According to r2SCAN meta-GGA, As2NiPtYb (P4/mmm) (m/n superlattice, m = 2, n = 2) has a volume of 17 Å³ per atom. At the HSE06 hybrid DFT level, Ba3SSeTe (P2/c) (m/n superlattice, m = 2, n = 2) shows a density of 4.808 g/cm³, a mean distance to the nearest neighbour of 3.270 Å, a lattice constant a of 11.60 Å, a lattice constant b of 9.464 Å, a lattice constant c of 8.188 Å and a β of the conventional cell of 90.16 °.